Computed values

NbPdSi (space group Pnma, no. 62), (010) biaxial strain, ε∥ = +2.4%, ε⊥ = 0 | r²SCAN | electronic DOS in a window of about ±0.4 eV centered on the Fermi energy 0.543 states/eV per atom | mean in-plane stress (negative in compression) 9.299 GPa
Hg₂P₄PbSi (space group I4̄, no. 82) | SG4 | lowest zone-center optical phonon frequency (negative if imaginary) 33.16 1/cm